DFT results

2H-niobium(IV) sulfide; HSE06+D3(BJ); D(E) averaged from about 0.2 eV below to about 0.2 eV above EF 0.708 states/eV per atom
niobium(II) oxide (NbO) [Pm-3m], +3% biaxial (110) strain at constant perpendicular cell length; DFT-LDA; D(E) averaged from about 0.2 eV below to about 0.2 eV above EF 0.415 states/eV per atom; energy difference ΔE with respect to the unstrained lattice 39.80 meV atom⁻¹; average in-plane stress (σxx + σyy)/2 (tensile > 0) 16.91 GPa
B2 FeV, -3% biaxial strain parallel to (001); HLE17 (remark: doubtful); D(E) averaged from about 0.2 eV below to about 0.2 eV above EF 1.077 states/eV per atom; average vF 3.984 10⁵ m/s; largest single-site spin moment (m_max) 2.430 μ_B; vs measured: unstrained FeV (Pm-3m): ordered moment 0.91 μB (for Fe, ordered alloy, average Fe moment)
La2AuO2 [I4/mmm]; optB88-vdW; D(E) averaged from about 0.2 eV below to about 0.2 eV above EF 0.355 states/eV per atom
TaTiSi4 [C2/m]; GGA-PBEsol; D(E) averaged from about 0.2 eV below to about 0.2 eV above EF 0.486 states/eV per atom; orientationally averaged unscreened plasma frequency 5.275 eV; product of resistivity and electron mean free path, averaged over directions 10.91 10⁻¹⁶ Ω m²
niobium(III) nitride (NbN) [Cm]; DFT-LDA; D(E) averaged from about 0.2 eV below to about 0.2 eV above EF 0.378 states/eV per atom; average vF 2.701 10⁵ m/s
ruthenium monosilicide (RuSi) [Cmcm], constrained to the PtSi lattice; optB88-vdW; D(E) averaged from about 0.2 eV below to about 0.2 eV above EF 1.009 states/eV per atom; average vF 3.569 10⁵ m/s
InAl2P3 [Immm], on the lattice of GaAl2P3; WC; D(E) averaged from about 0.2 eV below to about 0.2 eV above EF 0.409 states/eV per atom
AgCu2Al [P-6m2]; HSE; D(E) averaged from about 0.2 eV below to about 0.2 eV above EF 0.147 states/eV per atom
Sc3N2 [P-3m1]; DFT-LDA; D(E) averaged from about 0.2 eV below to about 0.2 eV above EF 0.299 states/eV per atom
ZnCuSi [F-43m], constrained to the AuCuSi lattice; HSE; D(E) averaged from about 0.2 eV below to about 0.2 eV above EF 0.274 states/eV per atom; average vF 11.89 10⁵ m/s
Hf3S2Se3Te [P3m1], -2.4% biaxial strain parallel to (0001); optB88-vdW; D(E) averaged from about 0.2 eV below to about 0.2 eV above EF 0.177 states/eV per atom
Rb2PdF5 [P4/mmm], +1.2% biaxial strain parallel to (100); rev-vdW-DF2; D(E) averaged from about 0.2 eV below to about 0.2 eV above EF 0.072 states/eV per atom; energy difference ΔE with respect to the unstrained lattice 1.425 meV atom⁻¹; average in-plane stress (σxx + σyy)/2 (tensile > 0) 0.942 GPa
MoNiCu [I4mm]; HISS; D(E) averaged from about 0.2 eV below to about 0.2 eV above EF 0.442 states/eV per atom; average vF 6.357 10⁵ m/s
Nb2Sn [Cmmm], constrained to the Hf2Sn lattice; WC; D(E) averaged from about 0.2 eV below to about 0.2 eV above EF 0.725 states/eV per atom
MgLaPd2Al [I-4m2]; HSEsol; D(E) averaged from about 0.2 eV below to about 0.2 eV above EF 0.453 states/eV per atom